{"formula": "substrate-free ZrO2 film 6 cation layers thick, cut parallel to the (101) plane of the tetragonal P42/nmc crystal", "case": "indexed on a 3.6 × 3.6 × 5.2 Å cell, bare, doped with 1 Be for Zr and 1 O vacancy per 45 Å² cell, dopants in the middle layers", "xc": "r2SCAN+rVV10", "remark": "not checked against measurements; the doped film is only metastable", "solution energy (taking up wurtzite BeO and giving off monoclinic ZrO2) [eV per Be]": 2.735, "magnitude of the change on doping in the vacuum-level step [eV]": 0.29}